AlF* → Al* + F* on Rh(111) / rev-vdW-DF2 / breaking Al-F bond distance at the TS 3.69 angstrom / ν_imag of the transition state (magnitude, slab frozen) 74 cm⁻¹ / net Bader charge of the adsorbate at the transition state 0.61 e / zero-point energy correction to the forward activation energy -0.03 eV
the reaction AlH(CH3)2I* → AlH(CH3)I* + CH3* on Al-terminated Al3Ta(110) / RPBE//rev-vdW-DF2 / reaction barrier measured from the adsorbed reactant 1.04 eV
Σ7 (321)[-111] symmetric tilt grain boundary in CsCl-type IrAl / GGA-PBEsol (remark: not checked against measurements) / grain boundary formation energy 1.155 J m-2
interstitial H in amorphous InGaZnO4 of low density (5.24 g/cm³) / DD-PBE0 (remark: a learned potential made the glass; not checked against measurements; in r2SCAN it would probably ionise first at some sites; a larger cell would probably lower r2SCAN's barrier at some sites) / std. dev. over sites of the lowest single-hop barrier, H from metal to hydroxyl, charge -1 0.46 eV
solid ZrF₄ [C2/c], etch reaction ZrF4(s) + HCl(g) → ZrF3Cl(g) + HF(g) / rev-vdW-DF2//r2SCAN+rVV10 (remark: only r2SCAN+rVV10 has a lab check's verdict) / overall reaction energy per atom removed 2.12 eV
free-standing wurtzite (P6_3mc) ZnO(11-20) slab with 10 cation layers, 4 H₂O adsorbed on each surface per 29 Å² cell / r2SCAN+rVV10 (remark: not checked against measurements) / cation interlayer relaxation Δd_1,2 vs. bulk (counted from the surface inward, top and bottom averaged) 14.1 % / cation interlayer relaxation Δd_2,3 vs. bulk (counted from the surface inward, top and bottom averaged) -5.7 % / cation interlayer relaxation Δd_3,4 vs. bulk (counted from the surface inward, top and bottom averaged) 2.8 % / cation interlayer relaxation Δd_4,5 vs. bulk (counted from the surface inward, top and bottom averaged) -1.7 % / cation interlayer relaxation Δd_5,6 vs. bulk (counted from the surface inward, top and bottom averaged) 1.5 %
Zr substituting for one Ni atom at a depth of 4.0 Å in Ni/Si-terminated NiSi(111), unit cell with b < a < c / BEEF-vdW on rescaled rev-vdW-DF2 geometries (remark: the same calculation in rev-vdW-DF2 missed its lab check on pure metals; metastable, as a structure with a displaced host atom lies lower) / incorporation energy of Zr in place of Ni with respect to crystalline Zr and ferromagnetic crystalline Ni 1.81 eV
planar-constrained hexagonal h-AlN with 33.3% of the cations replaced by Gd, zero pressure, one Al₃₂Gd₁₆N₄₈ SQS / LDA (remark: not checked against measurements) / total energy difference with respect to the wurtzite phase 212.3 meV per formula unit
monoclinic hafnium(IV) oxide, arsenic dopant on an oxygen site, lowest formation energy configuration for each q / HSE (remark: not checked against measurements) / lowest principal value of the elastic dipole tensor for q = -1, EF = E_VBM (positive = expansive) -1.8 eV / middle principal elastic dipole moment at charge -1, Fermi level at VBM (sign convention: positive expands the crystal) 13.8 eV / largest elastic dipole eigenvalue at charge -1, Fermi energy at the valence-band maximum (positive if the lattice expands) 29.9 eV
amorphous multicomponent oxide with In, Ga and Zn cations in a mole ratio of 5:1:6, O atom (bonded to 1 In, 1 Ga and 2 Zn; 3.50 Å from the defect) at an O vacancy (charge +2; the missing O was bonded to 2 In and 2 Zn; nearest metals In at 2.2 Å, Zn at 2.2 Å, Zn at 2.2 Å, In at 2.3 Å and Zn at 3.6 Å) / LAK on r2SCAN geometries (remark: such values missed their lab check; a learned potential made the glass; includes a lasting rearrangement of the glass) / ¹⁷O NMR quadrupolar coupling parameter C_Q -1.62 MHz
SiBr₃* → SiBr₂* + Br* on Mo(111) / RPBE//rev-vdW-DF2 (remark: not checked against measurements) / reaction energy with each species adsorbed separately -0.90 eV
P-doped SnO₂ (P42/mnm, 6.25% of Sn sites substituted, 1.7×10²¹ cm⁻³), neutral dopants in a periodic supercell, undoped r2SCAN lattice parameters, without SOC / HSE06 on r2SCAN geometries (remark: this method missed its lab check) / m*_opt ∥ c (undoped host, rigid bands, same n) 0.376 m_e / optical effective mass normal to c of the undoped host at the same electron density in the rigid-band approximation 0.463 m_e
Pt in place of one Si atom 0.6 Å below the Ni-terminated δ-Ni2Si(100) surface, axes b < a < c / BEEF-vdW on rescaled rev-vdW-DF2 geometries (remark: the same calculation in rev-vdW-DF2 missed its lab check on pure metals; the clean slab may be magnetic) / E_f(Pt_Si) with respect to solid Pt and Si 1.83 eV
the reaction RuCp2* → Ru(Cp)* + (Cp)* on Ru(0001) / harmonic transition-state theory on optB88-vdW//rev-vdW-DF2 (remark: the same calculation in rev-vdW-DF2 missed its lab check on barriers; the saddle is mainly another motion than the bond's breaking) / log10 kf(200 °C) in s⁻¹ 0.7 / log10 kf(300 °C) in s⁻¹ 2.8 / log10 kf(400 °C) in s⁻¹ 4.3 / base-10 logarithm of the per-site reverse rate constant in s⁻¹ at 300 °C and unit coverages -18.2 / log10 of the fraction of gas-phase collisions with the surface that lead to reaction at 300 °C -3.7
decomposition SiHCH₂CHCH₂* → SiCH₂CHCH₂* + H* over Si-terminated IrSi(011), indexed with b < a < c / harmonic transition-state theory on RPBE//rev-vdW-DF2 / log10 kf(200 °C) in s⁻¹ 11.2 / log10 kf(300 °C) in s⁻¹ 11.6 / log10 kf(400 °C) in s⁻¹ 11.8 / base-10 logarithm of the per-site reverse rate constant in s⁻¹ at 300 °C and unit coverages 8.1
near-interfacial H_i defect in an a-HfO₂/a-Al₂O₃ stack, d = 2.3 Å from interface 2 into a-HfO₂, bonding: 1 O (q = +1), 2 Hf (q = -1), EF = VBM of a-HfO₂, reference: molecular H₂ / r²SCAN (remark: one site in one model; not checked against measurements) / defect formation energy in charge state +1 -2.63 eV